First-principles data

We ran LDA on Hf2S2SeTe (Pm, no. 6) and found that its electronic density of states near the Fermi level (within about 0.4 eV) is 0.160 states/eV per atom.
When Hf3Cu6Ga5 (C2/m, no. 12) is calculated with AM05, the electronic density of states near the Fermi level (within about 0.4 eV) is 0.415 states/eV per atom.
When V_N^{0} in Hf3MnN (Cmcm, no. 63) (30 atoms per supercell) is calculated with r2SCAN+rVV10, the electronic density of states near the Fermi level (within about 0.4 eV) is 0.754 states/eV per atom.
When CrNi14Cu (P4/mmm, no. 123) is calculated with PBEsol, the electronic density of states near the Fermi level (within about 0.4 eV) is 1.534 states/eV per atom, the spin polarisation near the Fermi level is -32.06 % and the highest spin moment of any atom is 0.842 Bohr magnetons.